Calculated properties

compound & case & theory & remark & result \\
\hline
am-In2O3 & In atom (bonded to 5 O; to 6 O without the defect; 2.36 Å from the defect) at an O vacancy holding two H (charge +2; as one H on metal and a hydroxyl; the missing O was bonded to 4 In; nearest metals In at 2.1 Å, In at 2.1 Å, In at 2.4 Å, In at 2.6 Å and In at 3.5 Å) & HSE06 on r²SCAN geometries & such values missed their lab check, which had only other elements; a learned potential made the glass & quadrupole coupling C_Q of ¹¹⁵In 137 MHz \\
bare buckled-dimer Si(100)-p(2×2) surface & band of the Si-Si stretch of Si bonded to three C and Si (mixed with the motion of the slab's own bonds; one mode per cell) at the reacting site after the step SiMe3(NMe2) → SiMe3* + NMe2*, 1.2 nm² surface cell & PBEsol & the product may have lower forms & mean length of the stretching bonds 2.364 Å \\
gas-phase dissociation Cr(acac) → Cr + acac & acac: acetylacetonato & CCSD(T)//ωB97X-D3(BJ) & not checked against measurements & bond dissociation energy at 0 K 3.64 eV \\
gas-phase oxidative addition of CH3CH2I to RhH(CO)3 to form RhH(C2H5)I(CO)3 & - & PW6B95-D3(BJ)//ωB97X-D3(BJ) & the same calculation in ωB97M-V missed its lab check on transition metals' reaction enthalpies & reaction enthalpy at 298 K -49.4 kJ/mol \\
N_O point defect close to the interface of amorphous Al2O3 on amorphous InGa3Zn2O8 & 5.2 Å from interface 1 in a-Al2O3, coordinated by 4 Al & TASK & one site in one model; the same calculation in HSE06 missed its lab check & transition level above valence band of amorphous InGa3Zn2O8 (0/-1) 1.47 eV \\
gas-phase abstraction reaction of Cl atoms with Ga(C2H5)3 to give Ga(CH3CH)(C2H5)2 and HCl & - & ωB97M-V//ωB97X-D3(BJ) & this method missed its lab check on activation energies; the saddle lies below the separated products & activation enthalpy at 298 K (from separated reactants, doublet path) -57.9 kJ/mol \\
the reaction MoO(acac)2(OH)* → MoO(acac)2* + OH* on Mo(111) & acac: acetylacetonate & rev-vdW-DF2 & close to its periodic image, so may depend on the cell's size & Mo-O distance in the transition state (breaking bond) 2.91 Å; magnitude of the transition state's imaginary frequency (rigid slab) 122 cm-1; net Bader charge on the adsorbate in the transition state -4.18 e; zero-point correction to the forward barrier -0.05 eV \\
wurtzite AlN & Pt_Al defect, charge +2, spin 1/2, about Cs symmetry, nucleus: Al with 4 N at 1.86 to 1.95 Å, 3.23 Å from the atom with the most spin, mean of 2 alike & r²SCAN on HSE06 geometries & the isotropic part lacks core polarization & isotropic ²⁷Al hyperfine coupling a 15.2 MHz; axial ²⁷Al hyperfine coupling b (A∥ = a + 2b) 1.68 MHz \\
gas-phase conversion of Mo(NH2)2Cl3 to Mo(NH2)3Cl2 via protonolysis by NH3 with release of HCl & - & PBE0-D3(BJ)//ωB97X-D3(BJ) & the same calculation in ωB97M-V missed its lab check on activation energies; the saddle lies below the separated products & activation enthalpy at 298 K (from separated reactants, doublet path) -6.1 kJ/mol \\
amorphous indium zinc oxide with an atomic In:Zn ratio of 2:1 & O atom (bonded to 3 In; 3.07 Å from the defect) at an O vacancy (charge +2; the missing O was bonded to 3 In and 1 Zn; nearest metals Zn at 2.1 Å, In at 2.4 Å, In at 2.5 Å, In at 3.0 Å and Zn at 3.7 Å) & LAK on r²SCAN geometries & such values missed their lab check; a learned potential made the glass; includes a lasting rearrangement of the glass & quadrupole coupling C_Q of ¹⁷O 3.62 MHz \\
unsupported (-111) nanosheet comprising 6 cationic layers of m-Hf0.5Zr0.5O2 (P21/c) & alternating Hf and Zr layers, bare, 1 Zn and 1 V_O per 44 Å² cell with Zn substituted for Hf, dopants in the outermost cation layer & one-shot HSE06 on r²SCAN+rVV10 orbitals and geometries & not checked against measurements; the k-mesh can miss a band edge & ionisation energy (face near the dopants) 7.67 eV; ionisation energy (far face) 7.58 eV; electron affinity (face near the dopants) 2.52 eV; electron affinity (far face) 2.43 eV; calculated band gap (counting any surface states) 5.15 eV \\
w-InN & B_In defect, 1×10²⁰ defects per cm³ in the +1 charge state, 1 unpaired spin each, B displaced from the lattice site, without phonon-carrier scattering & PBEsol (partly with r²SCAN force constants) + T-matrix and Boltzmann transport & the same calculation in r2SCAN missed its lab check on dopants that give free carriers; the defect's scattering is probably a little low; leaves out scattering by the defect's spin or reorientation; from a small supercell, whose images affect the defect strongly; the host's gap nearly or wholly closes in this functional; sensitive to a small gap between the defect's levels & lattice thermal conductivity at 300 K (perpendicular to c) 38.9 W/(m K); lattice thermal conductivity at 300 K (along c) 45.2 W/(m K) \\